Relaxed structures from a DFT study of a recoiling C atom in SiC (P63mc); 4H polytype, on one of the polytype's inequivalent sites, bonded to 4 Si, 192-atom cell at 0 K, 3° from pointing at a bonded neighbour, on a line that passes 0.1 Å from the Si atom 1.9 Å ahead

They can include metastable forms, forms that only their symmetry keeps from distorting, and reference structures, such as a clean host or a free molecule. Many lattices were held, and may come from another functional. Learned potentials proposed many of the starting structures, and made any amorphous part.

A supercell after a recoil (96 C and 96 Si atoms), relaxed in r2SCAN:
192
Lattice="-9.2314 0 10.075 9.2314 0 10.075 9.2314 10.6595 0" pbc="T T T"
C 1.542 2.615 1.749
C 3.064 5.301 1.743
C 6.132 5.313 1.745
C 7.675 7.971 1.738
C 9.22 10.648 1.723
Si 0 1.75 2.375
Si 3.081 1.74 2.373
Si 4.594 4.413 2.376
Si 6.13 7.094 2.37
Si 7.691 9.739 2.398
C 9.19 7.059 4.247
C 10.691 9.699 4.166
C -0.014 1.748 4.274
C 3.076 1.74 4.269
C 1.528 4.416 4.271
C 4.6 4.423 4.265
C 7.67 4.414 4.274
C 3.055 7.082 4.276
C 6.124 7.091 4.259
C 7.667 9.745 4.28
C 4.586 9.753 4.269
Si 12.233 10.574 4.752
Si -1.549 2.642 4.908
Si 1.527 2.633 4.881
Si 4.626 2.649 4.891
Si 3.065 5.304 4.904
Si 6.133 5.321 4.898
Si 10.723 7.938 4.86
Si 4.591 7.975 4.91
Si 7.663 7.966 4.892
Si 6.127 10.633 4.914
Si 9.203 10.629 4.893
C 11.892 10.297 6.467
C 10.657 7.846 6.742
C -1.565 2.644 6.792
C 1.532 2.647 6.77
C 7.705 2.646 6.808
C 4.713 2.769 6.76
C -0.016 5.312 6.783
C 3.068 5.307 6.79
C 9.196 5.268 6.784
C 6.162 5.359 6.782
C 1.517 7.961 6.803
C 4.591 7.979 6.777
C 7.658 7.972 6.774
C 3.065 10.636 6.81
C 6.099 10.632 6.781
C 9.137 10.641 6.801
Si 1.524 0.841 7.274
Si 12.187 8.713 7.292
Si -1.619 0.86 7.403
Si -3.1 3.538 7.44
Si -0.027 3.535 7.381
Si 3.109 3.521 7.39
Si 9.238 3.516 7.447
Si 6.206 3.616 7.425
Si 10.719 6.136 7.413
Si 1.528 6.194 7.43
Si 4.605 6.217 7.425
Si 7.688 6.213 7.413
Si 9.189 8.841 7.375
Si 6.115 8.863 7.411
C 3.357 0.406 7.495
Si -4.653 0.861 7.495
Si 4.921 1.102 7.524
Si 3.058 8.869 7.488
C 12.264 8.816 9.231
Si 12.47 10.657 9.211
C -4.538 0.938 9.289
C -1.586 0.87 9.305
C 7.7 0.861 9.329
C -0.051 3.548 9.287
C 3.103 3.535 9.3
C -3.089 3.567 9.329
C 6.181 3.567 9.328
C 9.229 3.56 9.333
C -1.558 6.219 9.311
C 1.505 6.164 9.317
C 4.631 6.184 9.319
C 7.689 6.213 9.312
C 10.75 6.199 9.314
C 13.83 6.207 9.307
C 3.056 8.725 9.278
C 9.203 8.836 9.288
C -0.016 8.864 9.309
C 6.132 8.86 9.305
C 15.358 8.887 9.317
C 1.442 0.891 9.362
C 4.789 0.987 9.437
Si 1.515 2.778 9.791
Si 9.078 10.574 9.816
Si -4.641 2.6 9.91
Si -1.584 2.645 9.916
Si 7.713 2.643 9.935
Si 10.776 2.594 9.915
Si -3.092 5.325 9.928
Si -0.031 5.328 9.917
Si 3.076 5.339 9.915
Si 6.16 5.329 9.939
Si 9.217 5.312 9.937
Si 12.294 5.302 9.925
Si -1.546 7.997 9.92
Si 1.558 7.995 9.889
Si 4.553 8.007 9.902
Si 7.646 7.971 9.917
Si 10.752 7.972 9.922
Si 13.82 7.984 9.906
Si 6.048 10.649 9.905
Si 4.662 2.704 9.994
Si 15.443 10.652 9.99
Si 1.664 0.78 11.131
C -4.627 2.627 11.816
C 1.55 2.557 11.789
C 7.695 2.648 11.832
C -1.562 2.652 11.817
C -0.014 5.284 11.809
C 3.07 5.297 11.815
C 6.154 5.334 11.832
C 9.225 5.302 11.828
C 1.526 7.957 11.785
C 4.583 7.991 11.809
C 7.693 7.985 11.813
C 10.758 7.953 11.828
C 13.808 7.989 11.804
C 6.15 10.651 11.805
C 9.301 10.658 11.807
C 4.639 2.686 11.879
C 15.383 10.638 11.864
C 3.016 0.018 11.982
Si -3.104 1.756 12.45
Si -0.021 7.081 12.437
Si 3.057 7.094 12.437
Si 1.471 9.712 12.401
Si 4.594 9.77 12.428
Si -0.104 1.809 12.544
Si 6.179 1.762 12.487
Si -1.569 4.435 12.459
Si 7.687 4.424 12.463
Si 10.768 4.403 12.454
Si 1.535 4.452 12.456
Si 4.626 4.462 12.488
Si 6.135 7.112 12.456
Si 9.213 7.064 12.465
Si 12.301 7.062 12.461
Si 7.652 9.73 12.465
Si 13.845 9.746 12.46
Si 3.203 1.821 12.626
Si 10.777 9.606 12.627
C -3.075 1.761 14.341
C 1.524 4.41 14.333
C 3.054 7.082 14.333
C 6.143 7.096 14.345
C 4.614 9.753 14.307
C 7.69 9.76 14.338
C -0.006 1.758 14.381
C 3.079 1.78 14.437
C 6.141 1.759 14.371
C 4.609 4.437 14.37
C 7.679 4.42 14.356
C 9.213 7.083 14.352
C 10.748 9.727 14.435
Si -1.559 2.653 15.007
Si 1.533 2.659 15.026
Si 4.63 2.668 15.036
Si -0.029 5.297 14.975
Si 3.067 5.314 14.982
Si 6.149 5.321 14.985
Si 9.219 5.303 14.974
Si 10.75 7.939 15.028
Si 4.596 7.978 14.952
Si 7.677 7.975 14.983
Si 9.214 10.63 15.023
Si 12.307 10.632 15.042
Si 6.14 10.656 14.97
C -3.01 0.007 16.849
C 4.596 7.976 16.835
C 1.538 2.648 16.876
C 4.607 2.652 16.887
C 3.057 5.305 16.863
C 6.142 5.315 16.867
C 7.666 7.989 16.864
C 9.253 10.636 16.871
Si -1.481 0.863 17.517
Si 3.071 3.527 17.51
Si 4.601 6.198 17.486
Si 7.676 6.211 17.491
Si 6.122 8.894 17.493
Si 9.224 8.864 17.503
Si 1.556 0.861 17.574
C 1.439 0.937 19.363
C 3.067 3.544 19.392
Si 0.06 0.002 19.976

A supercell after a recoil (96 C and 96 Si atoms), relaxed in r2SCAN:
192
Lattice="-9.2314 0 10.075 9.2314 0 10.075 9.2314 10.6595 0" pbc="T T T"
C 1.528 2.662 1.746
C 3.073 5.312 1.737
C 6.145 5.338 1.772
C 7.665 7.981 1.776
C 9.413 10.509 1.866
Si 3.099 1.714 2.177
Si 0.058 1.702 2.411
Si 4.608 4.447 2.401
Si 6.119 7.113 2.398
Si 7.7 9.744 2.405
C 10.447 9.524 2.575
C 10.684 9.687 4.097
C 3.073 1.709 4.165
C 3.035 7.079 4.22
C 0.004 1.753 4.286
C 1.545 4.424 4.284
C 4.596 4.43 4.292
C 7.658 4.442 4.3
C 6.068 7.146 4.323
C 9.166 7.082 4.323
C 7.666 9.761 4.289
Si 4.481 8.151 4.694
Si 12.269 10.614 4.808
Si 1.554 2.63 4.864
Si 4.596 2.631 4.865
Si -1.527 2.651 4.907
Si 3.072 5.327 4.912
Si 6.109 5.34 4.932
Si 7.633 7.998 4.946
Si 10.729 7.958 4.899
Si 9.215 10.63 4.884
Si 6.135 10.653 4.901
C 4.111 8.818 6.312
Si 3.315 10.484 6.685
C 12.291 10.626 6.726
C 1.553 2.636 6.764
C 4.605 2.635 6.767
C 7.702 2.63 6.799
C -1.518 2.654 6.792
C -0.008 5.293 6.808
C 3.058 5.302 6.813
C 6.148 5.286 6.817
C 9.217 5.31 6.806
C 7.658 7.982 6.832
C 10.752 7.979 6.782
C 6.262 10.641 6.825
C 9.271 10.631 6.77
C 15.377 10.639 6.793
C 1.466 7.903 6.854
Si -1.471 0.878 7.421
Si 1.554 0.866 7.39
Si 4.6 0.861 7.384
Si 0.013 3.529 7.413
Si 3.074 3.523 7.415
Si 6.161 3.512 7.418
Si 9.233 3.534 7.429
Si -3.034 3.588 7.423
Si 10.763 6.197 7.418
C 4.633 7.882 7.354
Si 9.222 8.865 7.424
Si 12.295 8.864 7.396
Si 4.612 6.098 7.526
Si 1.505 6.157 7.474
Si 7.675 6.198 7.452
Si -4.35 1.021 7.552
Si 6.175 8.886 7.583
Si 2.96 8.516 7.78
C -1.501 0.9 9.322
C 1.542 0.888 9.283
C 4.622 0.875 9.283
C 7.739 0.86 9.336
C 3.082 3.547 9.318
C 6.173 3.525 9.317
C -3.043 3.577 9.317
C 0.017 3.565 9.31
C 9.23 3.555 9.316
C -1.53 6.22 9.331
C 7.687 6.214 9.346
C 10.77 6.205 9.309
C 13.849 6.199 9.308
C 9.235 8.877 9.317
C 12.303 8.875 9.289
C 15.386 8.87 9.309
C -7.714 0.901 9.356
C -4.52 0.938 9.412
C 1.554 6.248 9.394
C 4.63 6.164 9.42
C -0.004 8.868 9.358
C 6.204 8.925 9.453
C 3.055 8.978 9.596
Si 3.071 0 9.893
Si 7.713 2.639 9.948
Si -1.514 2.675 9.943
Si 1.539 2.663 9.922
Si 4.628 2.654 9.92
Si 10.757 2.676 9.947
Si 9.231 5.327 9.948
Si 12.309 5.314 9.93
Si 10.769 7.983 9.917
Si 13.84 7.978 9.907
Si 9.248 10.658 9.93
Si 15.409 10.656 9.901
Si -3.019 0.028 10.015
Si -4.567 2.707 9.971
Si -3.069 5.339 9.954
Si 0.003 5.336 9.966
Si 3.08 5.318 9.996
Si 6.171 5.296 9.986
Si -1.551 7.986 9.961
Si 4.64 7.995 9.994
Si 7.714 7.992 9.989
Si 0.046 10.616 10.014
Si -6.121 0.205 10.122
Si 1.503 8.039 10.101
C 3.061 0.017 11.765
C 6.206 0.007 11.761
C 7.736 2.607 11.838
C -4.576 2.69 11.84
C -1.528 2.669 11.836
C 1.525 2.676 11.805
C 4.637 2.672 11.804
C -0.012 5.337 11.85
C 9.24 5.317 11.838
C 10.757 7.978 11.796
C 13.827 7.984 11.782
C 9.229 10.656 11.814
C -3.059 0.018 11.879
C 3.054 5.348 11.874
C 6.182 5.295 11.864
C 4.622 7.961 11.881
C 7.701 7.975 11.868
C 1.454 8.139 12.007
Si 13.877 9.798 12.296
Si 3.078 1.819 12.389
Si 6.171 1.763 12.45
Si 12.281 7.088 12.416
Si 10.753 9.749 12.402
Si -3.063 1.788 12.481
Si 0.004 1.772 12.455
Si -1.553 4.444 12.479
Si 1.522 4.443 12.479
Si 4.618 4.446 12.476
Si 7.724 4.402 12.477
Si 10.775 4.429 12.466
Si -0.055 7.099 12.523
Si 3.05 7.138 12.519
Si 6.167 7.079 12.496
Si 9.238 7.09 12.48
Si 4.678 9.713 12.504
Si 7.706 9.756 12.485
C 13.88 9.868 14.095
C 3.07 1.858 14.264
C 10.743 9.752 14.289
C -3.077 1.766 14.364
C -0.005 1.769 14.354
C 6.163 1.774 14.354
C 1.513 4.44 14.372
C 4.62 4.44 14.367
C 7.707 4.426 14.367
C 3.063 7.088 14.391
C 6.159 7.091 14.378
C 9.24 7.098 14.379
C 4.614 9.735 14.365
C 7.691 9.757 14.369
Si 3.084 0.051 14.613
Si -1.548 2.655 14.988
Si 1.531 2.66 14.972
Si 4.63 2.665 14.975
Si -0.033 5.314 15.002
Si 3.069 5.309 14.99
Si 6.167 5.318 14.987
Si 9.243 5.314 14.993
Si 4.611 7.962 14.997
Si 7.698 7.98 14.996
Si 10.787 7.988 15.004
Si 6.153 10.647 14.984
Si 9.23 10.646 14.974
C 1.555 2.627 16.868
C 4.672 2.723 16.873
C 3.072 5.305 16.873
C 6.173 5.343 16.869
C 4.606 7.972 16.873
C 7.682 7.978 16.882
C 9.188 10.611 16.868
Si -1.544 0.856 17.507
Si 3.095 3.528 17.509
Si 4.616 6.196 17.495
Si 7.698 6.21 17.51
Si 9.201 8.848 17.538
Si 6.144 8.861 17.496
Si 1.43 0.857 17.557
C 3.09 3.534 19.399
